Compound  System  Method  Remark  Bader charge q_mol of the molecule [e]  Molecular bond length [Å]  Largest shift in position of a host atom [Å]  Glass strain energy [eV]
vitreous GeSe2  one CO molecule, transition-state structure in one cell's limiting constriction, whose centre lies 2.44 Å from the nearest atom of the undistorted network, shortest contact 2.87 Å from guest O to host Se  r2SCAN+rVV10  a learned potential made the glass; what the saddle joins is unconfirmed; the top is approximate, as no saddle converged  -0.09  1.140  0.50  0.30